Relaxed structures from a DFT study of CHCCHCC adsorbed on Al/Co-terminated CoAl(110) precovered with 3.3 I per nm²

They can include metastable forms and reference structures, such as a clean host or a free molecule. Learned potentials proposed many of the starting structures, and made any amorphous part.

A slab (Al32C5Co32H2I3), relaxed in rev-vdW-DF2 with the first 32 atoms held:
74
Lattice="9.8332 0 0 -3.2777 9.2708 0 0 0 22.5" pbc="T T F"
Al 0 0 6
Co 2.458 0 6
Al 4.917 0 6
Co 7.375 0 6
Co -0.819 2.318 6
Al 1.639 2.318 6
Co 4.097 2.318 6
Al 6.555 2.318 6
Al -1.639 4.635 6
Co 0.819 4.635 6
Al 3.278 4.635 6
Co 5.736 4.635 6
Co -2.458 6.953 6
Al 0 6.953 6
Co 2.458 6.953 6
Al 4.917 6.953 6
Co 0.819 1.159 8.007
Al 3.278 1.159 8.007
Co 5.736 1.159 8.007
Al 8.194 1.159 8.007
Al 0 3.477 8.007
Co 2.458 3.477 8.007
Al 4.917 3.477 8.007
Co 7.375 3.477 8.007
Co -0.819 5.794 8.007
Al 1.639 5.794 8.007
Co 4.097 5.794 8.007
Al 6.555 5.794 8.007
Al -1.639 8.112 8.007
Co 0.819 8.112 8.007
Al 3.278 8.112 8.007
Co 5.736 8.112 8.007
Al 0.011 0.011 10.02
Co 2.471 0.001 10.022
Co 7.374 0.004 10.006
Al 1.617 2.293 10
Co 4.07 2.317 10.019
Al 6.533 2.324 9.998
Co 9.01 2.321 10.016
Co 0.829 4.62 10.013
Al 3.282 4.638 10.005
Co 5.724 4.65 10.004
Al 8.179 4.648 10.021
Al 0.006 6.941 9.996
Co -2.456 6.962 10.008
Co 2.466 6.958 10.006
Al 4.923 6.969 10.019
Al 1.645 9.269 10.035
Co 5.766 1.199 11.99
Al 8.187 1.174 12.004
Co 2.385 3.384 11.967
Co 7.3 3.446 11.971
Al -0.138 3.55 12.04
Al 4.835 3.521 12.023
Al 1.754 5.755 11.995
Co 4.144 5.832 11.986
Co -0.86 5.871 11.998
Co 0.729 8.046 12.024
Al -1.652 8.141 12.048
Co 5.756 8.163 11.972
Al 3.343 1.109 12.084
Al 6.57 5.799 12.082
Al 3.233 8.14 12.091
Co 0.861 1.207 12.194
C 0.446 6.792 13.337
C 2.065 2.186 13.526
C 1.417 3.422 13.603
C 0.321 5.546 13.719
I 6.394 2.445 14.221
C 0.644 4.292 14.349
I 6.397 9.237 14.267
H 2.626 1.768 14.38
I 3.99 6.081 14.514
H 0.214 4.023 15.321

A slab (Al32C5Co32H2I3), relaxed in rev-vdW-DF2 with the first 32 atoms held:
74
Lattice="9.8332 0 0 -3.2777 9.2708 0 0 0 22.5" pbc="T T F"
Al 0 0 6
Co 2.458 0 6
Al 4.917 0 6
Co 7.375 0 6
Co -0.819 2.318 6
Al 1.639 2.318 6
Co 4.097 2.318 6
Al 6.555 2.318 6
Al -1.639 4.635 6
Co 0.819 4.635 6
Al 3.278 4.635 6
Co 5.736 4.635 6
Co -2.458 6.953 6
Al 0 6.953 6
Co 2.458 6.953 6
Al 4.917 6.953 6
Co 0.819 1.159 8.007
Al 3.278 1.159 8.007
Co 5.736 1.159 8.007
Al 8.194 1.159 8.007
Al 0 3.477 8.007
Co 2.458 3.477 8.007
Al 4.917 3.477 8.007
Co 7.375 3.477 8.007
Co -0.819 5.794 8.007
Al 1.639 5.794 8.007
Co 4.097 5.794 8.007
Al 6.555 5.794 8.007
Al -1.639 8.112 8.007
Co 0.819 8.112 8.007
Al 3.278 8.112 8.007
Co 5.736 8.112 8.007
Co 2.459 0.017 9.982
Co 7.366 0.004 10.017
Al 9.814 0.009 9.978
Co -0.807 2.314 10.024
Al 1.646 2.321 10.035
Co 4.102 2.314 10.005
Al 6.555 2.319 10.019
Al -1.619 4.641 10.004
Co 0.839 4.64 10.041
Al 3.289 4.636 10.015
Co 5.742 4.647 10.004
Al 0.004 6.926 9.993
Co 7.348 6.941 9.991
Al 4.895 6.964 10.042
Al 1.644 9.267 10.004
Co 2.447 6.952 10.052
Co 7.421 3.548 11.939
Al -1.647 8.059 11.86
Co 0.754 1.061 12.037
Co 5.68 1.125 11.986
Al 4.99 3.436 12.034
Co 2.509 3.511 12
Co 4.077 5.755 12.007
Co 0.723 8.114 11.96
Co 5.787 8.241 12.028
Al 3.23 1.179 12.06
Al 8.11 1.224 12.064
Al 0.076 3.42 12.055
Co -0.827 5.746 12.088
Al 6.485 5.857 12.057
Al 3.319 8.096 12.111
Al 1.667 5.788 12.167
C 0.512 6.773 13.399
C 9.398 0.277 13.541
C -2.394 9.126 13.537
C -0.335 7.804 13.598
I 3.421 4.534 14.239
I 7.99 4.463 14.265
C -1.489 8.289 14.251
H 8.849 0.632 14.427
I 5.8 0.766 14.516
H -1.859 7.747 15.131

A slab (Al32C5Co32H2I3), relaxed in rev-vdW-DF2 with the first 32 atoms held:
74
Lattice="9.8332 0 0 -3.2777 9.2708 0 0 0 22.5" pbc="T T F"
Al 0 0 6
Co 2.458 0 6
Al 4.917 0 6
Co 7.375 0 6
Co -0.819 2.318 6
Al 1.639 2.318 6
Co 4.097 2.318 6
Al 6.555 2.318 6
Al -1.639 4.635 6
Co 0.819 4.635 6
Al 3.278 4.635 6
Co 5.736 4.635 6
Co -2.458 6.953 6
Al 0 6.953 6
Co 2.458 6.953 6
Al 4.917 6.953 6
Co 0.819 1.159 8.007
Al 3.278 1.159 8.007
Co 5.736 1.159 8.007
Al 8.194 1.159 8.007
Al 0 3.477 8.007
Co 2.458 3.477 8.007
Al 4.917 3.477 8.007
Co 7.375 3.477 8.007
Co -0.819 5.794 8.007
Al 1.639 5.794 8.007
Co 4.097 5.794 8.007
Al 6.555 5.794 8.007
Al -1.639 8.112 8.007
Co 0.819 8.112 8.007
Al 3.278 8.112 8.007
Co 5.736 8.112 8.007
Al 4.902 0.01 10.007
Co 7.384 0.008 10.012
Al 1.653 2.308 10.005
Co 4.108 2.327 10.003
Al 6.569 2.335 9.999
Co 9.014 2.308 10.019
Al -1.627 4.627 10.016
Co 0.828 4.638 10.019
Al 3.282 4.635 10.036
Co 5.732 4.645 10.024
Al -0.012 6.935 9.999
Co 2.453 6.943 10.012
Al 4.899 6.966 9.985
Co 7.364 6.954 10.024
Al -3.276 9.267 10.036
Co -0.825 9.258 10.003
Al 3.357 1.103 12.042
Co 0.887 1.184 12.003
Co 5.763 1.285 11.952
Al 0.04 3.448 12.02
Co 2.457 3.405 12.003
Al 4.863 3.542 12.049
Al 6.565 5.788 11.962
Co 0.71 8.044 11.95
Al -1.717 8.142 12.049
Al 3.119 8.224 11.961
Al 8.291 1.088 12.058
Co 7.459 3.46 12.098
Co -0.773 5.721 12.103
Al 1.738 5.727 12.057
Co 4.155 5.931 12.057
Co 5.629 8.012 12.059
C 7.818 4.9 13.314
C 4.241 7.434 13.454
C 5.357 6.64 13.56
I 6.687 1.836 14.276
I 1.629 2.326 14.258
C 7.154 5.364 14.332
I 0.497 6.988 14.273
H 3.694 7.821 14.33
C 6.086 6.115 14.692
H 5.772 6.326 15.718

A slab (Al32C5Co32H2I3), relaxed in rev-vdW-DF2 with the first 32 atoms held:
74
Lattice="9.8332 0 0 -3.2777 9.2708 0 0 0 22.5" pbc="T T F"
Al 0 0 6
Co 2.458 0 6
Al 4.917 0 6
Co 7.375 0 6
Co -0.819 2.318 6
Al 1.639 2.318 6
Co 4.097 2.318 6
Al 6.555 2.318 6
Al -1.639 4.635 6
Co 0.819 4.635 6
Al 3.278 4.635 6
Co 5.736 4.635 6
Co -2.458 6.953 6
Al 0 6.953 6
Co 2.458 6.953 6
Al 4.917 6.953 6
Co 0.819 1.159 8.007
Al 3.278 1.159 8.007
Co 5.736 1.159 8.007
Al 8.194 1.159 8.007
Al 0 3.477 8.007
Co 2.458 3.477 8.007
Al 4.917 3.477 8.007
Co 7.375 3.477 8.007
Co -0.819 5.794 8.007
Al 1.639 5.794 8.007
Co 4.097 5.794 8.007
Al 6.555 5.794 8.007
Al -1.639 8.112 8.007
Co 0.819 8.112 8.007
Al 3.278 8.112 8.007
Co 5.736 8.112 8.007
Al -0.001 0.005 10.023
Al 1.629 2.307 10
Co 4.089 2.314 10.002
Al 6.548 2.3 10.024
Co 8.991 2.306 10.033
Al -1.62 4.625 10.006
Co 0.839 4.628 9.997
Al 3.3 4.63 10.037
Co 5.745 4.633 10.015
Al 0.025 6.947 9.982
Co 2.499 6.944 10.025
Co -2.441 6.962 9.993
Al 4.933 6.959 10.023
Co -0.814 9.265 9.996
Al 1.638 9.265 10.017
Co 4.085 9.267 10.015
Co -0.704 5.816 11.935
Co 0.819 8.025 11.946
Co 5.717 1.138 11.996
Co 0.879 1.157 11.974
Co 2.439 3.398 11.957
Al 4.858 3.409 12.043
Co 7.388 3.417 12.015
Al -0.039 3.494 12.032
Al 1.739 5.725 12.034
Al 6.746 5.803 11.991
Co 5.87 8.012 12.027
Al 8.196 1.048 12.119
Al 3.31 1.093 12.069
Co 4.175 5.852 12.133
Al -1.612 8.138 12.059
Al 3.221 8.165 12.081
C 6.434 4.198 13.341
C 4.798 7.273 13.473
C 5.416 4.997 13.621
C 4.714 8.65 13.57
C 4.603 6.031 14.147
I 1.399 2.491 14.206
I 0.05 6.814 14.215
I 5.085 1.195 14.518
H 4.857 9.168 14.528
H 3.89 5.883 14.963

A slab (Al32C5Co32H2I3), relaxed in rev-vdW-DF2 with the first 32 atoms held:
74
Lattice="9.8332 0 0 -3.2777 9.2708 0 0 0 22.5" pbc="T T F"
Al 0 0 6
Co 2.458 0 6
Al 4.917 0 6
Co 7.375 0 6
Co -0.819 2.318 6
Al 1.639 2.318 6
Co 4.097 2.318 6
Al 6.555 2.318 6
Al -1.639 4.635 6
Co 0.819 4.635 6
Al 3.278 4.635 6
Co 5.736 4.635 6
Co -2.458 6.953 6
Al 0 6.953 6
Co 2.458 6.953 6
Al 4.917 6.953 6
Co 0.819 1.159 8.007
Al 3.278 1.159 8.007
Co 5.736 1.159 8.007
Al 8.194 1.159 8.007
Al 0 3.477 8.007
Co 2.458 3.477 8.007
Al 4.917 3.477 8.007
Co 7.375 3.477 8.007
Co -0.819 5.794 8.007
Al 1.639 5.794 8.007
Co 4.097 5.794 8.007
Al 6.555 5.794 8.007
Al -1.639 8.112 8.007
Co 0.819 8.112 8.007
Al 3.278 8.112 8.007
Co 5.736 8.112 8.007
Al 0.007 0 10.04
Co 2.44 0.011 10.039
Al 1.654 2.333 9.987
Co 4.108 2.328 9.995
Al 6.572 2.312 9.986
Co 0.819 4.635 10.016
Al 3.276 4.646 9.993
Co 5.733 4.626 9.992
Al 8.191 4.635 10.035
Al 4.907 6.938 10.014
Al -0.021 6.958 9.994
Co 2.446 6.958 9.988
Co 7.348 6.968 10.031
Co 4.121 9.246 10.021
Al 1.651 9.262 10.013
Co -0.788 2.303 10.062
Al 3.491 1.069 11.994
Al 8.254 1.085 12.018
Co 5.849 1.193 11.959
Co 7.35 3.38 11.98
Co 2.421 3.513 11.989
Al 4.855 3.512 12.025
Al 6.606 5.69 12.04
Al 1.669 5.786 12.016
Co 4.092 5.787 11.957
Co -0.813 5.886 11.984
Co 0.763 8.026 11.979
Co 1.165 1.358 12.135
Al -0.093 3.593 12.099
Al 3.156 8.133 12.06
Al -1.758 8.167 12.072
Co 5.564 7.879 12.181
C 6.479 9.257 13.082
C 2.576 2.291 13.446
C 1.259 2.732 13.547
C -0.026 1.025 13.908
I 6.308 2.413 14.224
I -0.128 7.045 14.242
H 3.152 1.935 14.313
I 4.611 6.683 14.312
C 0.266 2.217 14.504
H -0.043 2.602 15.474

A slab (Al32Co32I3), relaxed in rev-vdW-DF2 with the first 32 atoms held:
67
Lattice="9.8332 0 0 -3.2777 9.2708 0 0 0 22.5" pbc="T T F"
Al 0 0 6
Co 2.458 0 6
Al 4.917 0 6
Co 7.375 0 6
Co -0.819 2.318 6
Al 1.639 2.318 6
Co 4.097 2.318 6
Al 6.555 2.318 6
Al -1.639 4.635 6
Co 0.819 4.635 6
Al 3.278 4.635 6
Co 5.736 4.635 6
Co -2.458 6.953 6
Al 0 6.953 6
Co 2.458 6.953 6
Al 4.917 6.953 6
Co 0.819 1.159 8.007
Al 3.278 1.159 8.007
Co 5.736 1.159 8.007
Al 8.194 1.159 8.007
Al 0 3.477 8.007
Co 2.458 3.477 8.007
Al 4.917 3.477 8.007
Co 7.375 3.477 8.007
Co -0.819 5.794 8.007
Al 1.639 5.794 8.007
Co 4.097 5.794 8.007
Al 6.555 5.794 8.007
Al -1.639 8.112 8.007
Co 0.819 8.112 8.007
Al 3.278 8.112 8.007
Co 5.736 8.112 8.007
Co 2.451 0.006 9.995
Al 4.917 0 10.024
Co -0.814 2.322 9.998
Co 4.09 2.311 9.998
Al 6.555 2.317 10.01
Co 0.826 4.627 9.995
Al 3.269 4.641 10.015
Co 5.738 4.642 9.998
Al 8.192 4.633 10.024
Co 2.467 6.948 9.995
Al 0 6.952 9.999
Co 7.365 6.956 9.995
Al -3.27 9.263 10.016
Co 4.094 9.262 9.998
Al 1.638 2.316 10.057
Al 4.916 6.952 10.058
Co -0.822 5.789 11.924
Co 0.822 8.111 11.924
Co 0.787 1.115 12.004
Co 5.753 1.179 12.003
Al 8.194 1.157 11.983
Co 2.491 3.513 12.002
Al 4.917 3.473 11.983
Co 7.358 3.451 12.004
Co 4.071 5.746 12.004
Co 5.762 8.151 12.005
Al 3.268 1.15 12.1
Al 0.01 3.481 12.1
Al 1.574 5.837 12.083
Al 6.558 5.803 12.1
Al -1.575 8.063 12.083
Al 3.274 8.097 12.101
I 6.555 2.316 14.21
I 3.243 4.654 14.24
I -3.252 9.246 14.24
